r2SCAN+D3(BJ) run on rhombohedral In2SSe2 (R3m, No. 160) finished: calculated E_gap = 0.5 eV
r2SCAN+rVV10 run on triclinic TiSOCl6 (P-1, No. 2) finished: calculated E_gap = 2.7 eV
HSE run on cubic Hf3Ru (Pm-3n, No. 223) finished: calculated E_gap = 0.0 eV
BLYP run on tetragonal SnNi4S4 (I-42m, No. 121) finished: calculated E_gap = 0.0 eV
HSE run on orthorhombic CsKMg2BiSb (Aem2, No. 39) finished: calculated E_gap = 1.2 eV
HSE run on triclinic Zn3CdHg2S6 (P1, No. 1) finished: calculated E_gap = 2.0 eV
DFT-LDA run on hexagonal MoNbS4 (P-6m2, No. 187) finished: calculated E_gap = 0.0 eV
WC run on rhombohedral Cd3ZnS4 (R-3m, No. 166) (remark: doubtful: the gap is so narrow that the bands may be crossed or inverted) finished: calculated E_gap = 0.0 eV
WC run on Ni7Cu2 (P-62m) finished: calculated E_gap = 0.0 eV
rSCAN run on orthorhombic Ca2Ga2O5 (Ima2, No. 46) finished: calculated E_gap = 2.9 eV
HSE run on CaHgPH (R-3m) finished: calculated E_gap = 1.4 eV
r²SCAN run on trigonal Al3NAs2 (P3m1, No. 156), in the Ga3NAs2 lattice finished: calculated E_gap = 0.0 eV
HSE12s+SOC run on orthorhombic ScHfAu4Si2 (Amm2, No. 38), (001) plane strained biaxially by -0.8% finished: calculated E_gap = 0.0 eV
r2SCAN+SOC run on TiNb2Ru4Al (R3m), R3m order with 25% unlike pairs finished: calculated E_gap = 0.0 eV
HSE run on rhombohedral lanthanum yttrium oxide (R-3, No. 148), 6 GPa finished: calculated E_gap = 5.6 eV
GGA-PBEsol run on Cr3GaHfSe8 (R3m), spins up-up-down (remark: doubtful: the gap is so narrow that the bands may be crossed or inverted) finished: calculated E_gap = 0.1 eV